Computed values

## Ho3Pd7Si4 in C2/m, no. 12
r²SCAN results
ΔEf: -0.97 eV per atom